compound; space group; functional; result
Pr5Ru3Al2; I213, no. 199; DFT-r2SCAN; "plasma frequency 1.97 eV; rms Fermi velocity ⟨v_F²⟩^(1/2) 2.41 ×10⁵ m/s; electrical resistivity times electron MFP 32.3 ×10⁻¹⁶ Ω m²"
Sc3Sb2Te; P63/mmc, no. 194; r2SCAN+rVV10; "plasma frequency 2.78 eV; rms Fermi velocity ⟨v_F²⟩^(1/2) 4.57 ×10⁵ m/s; electrical resistivity times electron MFP 29.7 ×10⁻¹⁶ Ω m²; ħω_p,min 1.09 eV; highest plasma frequency ωp in any direction 3.31 eV; ρλ product along the best axis 21.1 ×10⁻¹⁶ Ω m²"
YAu4Zn; C2/m, no. 12; DFT-r2SCAN; "plasma frequency 4.58 eV; rms Fermi velocity ⟨v_F²⟩^(1/2) 6.69 ×10⁵ m/s; electrical resistivity times electron MFP 16.9 ×10⁻¹⁶ Ω m²; ħω_p,min 3.97 eV; highest plasma frequency ωp in any direction 5.26 eV; ρλ product along the best axis 13.5 ×10⁻¹⁶ Ω m²"
La7Ni16; I-42m; DFT-r2SCAN; "plasma frequency 1.68 eV; rms Fermi velocity ⟨v_F²⟩^(1/2) 1.74 ×10⁵ m/s; electrical resistivity times electron MFP 33.2 ×10⁻¹⁶ Ω m²"
TiNi15Sn4; P4/mmm, no. 123; DFT-r2SCAN; "plasma frequency 1.92 eV; rms Fermi velocity ⟨v_F²⟩^(1/2) 1.83 ×10⁵ m/s; electrical resistivity times electron MFP 29.2 ×10⁻¹⁶ Ω m²; ħω_p,min 1.55 eV; highest plasma frequency ωp in any direction 2.08 eV; ρλ product along the best axis 25.7 ×10⁻¹⁶ Ω m²"
SrCa3Pt2; Pmc21, no. 26; DFT-r2SCAN; "plasma frequency 2.49 eV; rms Fermi velocity ⟨v_F²⟩^(1/2) 4.53 ×10⁵ m/s; electrical resistivity times electron MFP 37.6 ×10⁻¹⁶ Ω m²; ħω_p,min 2.48 eV; highest plasma frequency ωp in any direction 2.51 eV; ρλ product along the best axis 36.7 ×10⁻¹⁶ Ω m²"
ZrNb3Mn8; Cm, no. 8; DFT-r2SCAN; "plasma frequency 1.60 eV; rms Fermi velocity ⟨v_F²⟩^(1/2) 1.39 ×10⁵ m/s; electrical resistivity times electron MFP 29.4 ×10⁻¹⁶ Ω m²; ħω_p,min 1.36 eV; highest plasma frequency ωp in any direction 1.85 eV; ρλ product along the best axis 23.0 ×10⁻¹⁶ Ω m²"
Pd2HfIn; P4/mmm; DFT-r2SCAN; "plasma frequency 4.11 eV; rms Fermi velocity ⟨v_F²⟩^(1/2) 4.88 ×10⁵ m/s; electrical resistivity times electron MFP 16.4 ×10⁻¹⁶ Ω m²; ħω_p,min 2.87 eV; highest plasma frequency ωp in any direction 4.61 eV; ρλ product along the best axis 14.2 ×10⁻¹⁶ Ω m²"
Hf7As2P2; Imm2, no. 44; DFT-r2SCAN; "plasma frequency 2.72 eV; rms Fermi velocity ⟨v_F²⟩^(1/2) 3.22 ×10⁵ m/s; electrical resistivity times electron MFP 23.5 ×10⁻¹⁶ Ω m²; ħω_p,min 2.06 eV; highest plasma frequency ωp in any direction 3.31 eV; ρλ product along the best axis 16.2 ×10⁻¹⁶ Ω m²"
WRh2Pt; I4/mmm; DFT-r2SCAN; "plasma frequency 5.04 eV; rms Fermi velocity ⟨v_F²⟩^(1/2) 4.34 ×10⁵ m/s; electrical resistivity times electron MFP 9.53 ×10⁻¹⁶ Ω m²; ħω_p,min 4.77 eV; highest plasma frequency ωp in any direction 5.54 eV; ρλ product along the best axis 7.47 ×10⁻¹⁶ Ω m²"
HfGa2Al6; C2/m, no. 12; DFT-r2SCAN; "plasma frequency 5.75 eV; rms Fermi velocity ⟨v_F²⟩^(1/2) 7.87 ×10⁵ m/s; electrical resistivity times electron MFP 12.8 ×10⁻¹⁶ Ω m²; ħω_p,min 4.80 eV; highest plasma frequency ωp in any direction 6.61 eV; ρλ product along the best axis 10.4 ×10⁻¹⁶ Ω m²"
YPd4In2Al; R-3m; DFT-r2SCAN; "plasma frequency 5.87 eV; rms Fermi velocity ⟨v_F²⟩^(1/2) 8.09 ×10⁵ m/s; electrical resistivity times electron MFP 11.9 ×10⁻¹⁶ Ω m²; ħω_p,min 5.33 eV; highest plasma frequency ωp in any direction 6.12 eV; ρλ product along the best axis 10.9 ×10⁻¹⁶ Ω m²"
Y2IrCuC; P4/mmm, no. 123; DFT-r2SCAN; "plasma frequency 3.92 eV; rms Fermi velocity ⟨v_F²⟩^(1/2) 6.32 ×10⁵ m/s; electrical resistivity times electron MFP 20.8 ×10⁻¹⁶ Ω m²; ħω_p,min 3.86 eV; highest plasma frequency ωp in any direction 4.04 eV; ρλ product along the best axis 19.4 ×10⁻¹⁶ Ω m²"
HfMnRu2; P4/mmm; DFT-r2SCAN; "plasma frequency 4.75 eV; rms Fermi velocity ⟨v_F²⟩^(1/2) 5.38 ×10⁵ m/s; electrical resistivity times electron MFP 13.0 ×10⁻¹⁶ Ω m²; ħω_p,min 4.63 eV; highest plasma frequency ωp in any direction 4.99 eV; ρλ product along the best axis 12.1 ×10⁻¹⁶ Ω m²"
Ca2Mg4Zn; R-3m, no. 166; DFT-r2SCAN; "plasma frequency 4.66 eV; rms Fermi velocity ⟨v_F²⟩^(1/2) 6.76 ×10⁵ m/s; electrical resistivity times electron MFP 16.7 ×10⁻¹⁶ Ω m²; ħω_p,min 4.35 eV; highest plasma frequency ωp in any direction 5.24 eV; ρλ product along the best axis 13.1 ×10⁻¹⁶ Ω m²"
Sr3Al2Sn2; Immm, no. 71; DFT-r2SCAN; "plasma frequency 2.30 eV; rms Fermi velocity ⟨v_F²⟩^(1/2) 4.72 ×10⁵ m/s; electrical resistivity times electron MFP 46.5 ×10⁻¹⁶ Ω m²; ħω_p,min 0.91 eV; highest plasma frequency ωp in any direction 2.82 eV; ρλ product along the best axis 28.7 ×10⁻¹⁶ Ω m²"
K2YUS4; P2/m, no. 10; r2SCAN+rVV10; "plasma frequency 1.05 eV; rms Fermi velocity ⟨v_F²⟩^(1/2) 3.39 ×10⁵ m/s; electrical resistivity times electron MFP 159 ×10⁻¹⁶ Ω m²; ħω_p,min 0.59 eV; highest plasma frequency ωp in any direction 1.53 eV; ρλ product along the best axis 80.8 ×10⁻¹⁶ Ω m²"
PdGa6Ge2; P-62m, no. 189; DFT-r2SCAN; "plasma frequency 6.09 eV; rms Fermi velocity ⟨v_F²⟩^(1/2) 8.35 ×10⁵ m/s; electrical resistivity times electron MFP 11.9 ×10⁻¹⁶ Ω m²; ħω_p,min 5.68 eV; highest plasma frequency ωp in any direction 6.83 eV; ρλ product along the best axis 10.4 ×10⁻¹⁶ Ω m²"
MnZn2Al; P4/mmm; DFT-r2SCAN; "plasma frequency 6.64 eV; rms Fermi velocity ⟨v_F²⟩^(1/2) 8.90 ×10⁵ m/s; electrical resistivity times electron MFP 11.0 ×10⁻¹⁶ Ω m²; ħω_p,min 6.31 eV; highest plasma frequency ωp in any direction 6.80 eV; ρλ product along the best axis 10.4 ×10⁻¹⁶ Ω m²"
V5W4Fe; P4/mmm, no. 123; DFT-r2SCAN; "plasma frequency 5.69 eV; rms Fermi velocity ⟨v_F²⟩^(1/2) 5.70 ×10⁵ m/s; electrical resistivity times electron MFP 9.54 ×10⁻¹⁶ Ω m²; ħω_p,min 4.73 eV; highest plasma frequency ωp in any direction 6.11 eV; ρλ product along the best axis 8.13 ×10⁻¹⁶ Ω m²"
Rb2MgZn3F12; R-3m, no. 166; DFT-r2SCAN; "plasma frequency 1.25 eV; rms Fermi velocity ⟨v_F²⟩^(1/2) 1.80 ×10⁵ m/s; electrical resistivity times electron MFP 62.2 ×10⁻¹⁶ Ω m²; ħω_p,min 0.84 eV; highest plasma frequency ωp in any direction 1.41 eV; ρλ product along the best axis 50.5 ×10⁻¹⁶ Ω m²"
Sc6CuP2; P-62m; DFT-r2SCAN; "plasma frequency 2.32 eV; rms Fermi velocity ⟨v_F²⟩^(1/2) 2.73 ×10⁵ m/s; electrical resistivity times electron MFP 25.7 ×10⁻¹⁶ Ω m²; ħω_p,min 1.72 eV; highest plasma frequency ωp in any direction 3.19 eV; ρλ product along the best axis 13.8 ×10⁻¹⁶ Ω m²"
Ti5Rh4Ir; P4/mmm, no. 123; DFT-r2SCAN; "plasma frequency 4.43 eV; rms Fermi velocity ⟨v_F²⟩^(1/2) 3.62 ×10⁵ m/s; electrical resistivity times electron MFP 10.1 ×10⁻¹⁶ Ω m²; ħω_p,min 4.13 eV; highest plasma frequency ωp in any direction 4.97 eV; ρλ product along the best axis 8.51 ×10⁻¹⁶ Ω m²"
La2NiBeI; P-6m2, no. 187; r2SCAN+rVV10; "plasma frequency 2.48 eV; rms Fermi velocity ⟨v_F²⟩^(1/2) 3.47 ×10⁵ m/s; electrical resistivity times electron MFP 29.5 ×10⁻¹⁶ Ω m²; ħω_p,min 0.50 eV; highest plasma frequency ωp in any direction 3.02 eV; ρλ product along the best axis 20.0 ×10⁻¹⁶ Ω m²"